DFT results

Calculations on an O atom (bonded to 2 In and 1 Zn; to 2 In and 1 Ga without the defect; 1.48 Å from the defect) at interstitial H (charge +1; as a hydroxyl; nearest metals Ga at 2.3 Å, Zn at 2.6 Å, In at 2.8 Å, In at 2.9 Å and In at 3.0 Å) in amorphous InGaZnO4 (a-InGaZnO4) with r²SCAN (remark: not checked against measurements; a learned potential made the glass; includes a lasting rearrangement of the glass; without the cell's charged background, about 0.2 eV higher per unit of positive charge; with the core hole its sign may differ) yield an initial-state O 1s core-level binding energy shift relative to the O average in the defect-free film of -0.45 eV and a ΔE_B(O 1s, initial state) with respect to the same site in the defect-free cell of -0.34 eV.